Computed values

Calculations on monoclinic KCd2MoF8 (space group P2/m) with r²SCAN+U yield a formation energy of -2.7 eV/atom. With r²SCAN, we obtain for the 99Ru Mössbauer spectrum of cubic RuAl12 (space group Im-3) a ruthenium isomer shift referenced to metallic ruthenium of -0.40 mm/s and a ruthenium nuclear quadrupole coupling e²Qq of 0.00 mm/s.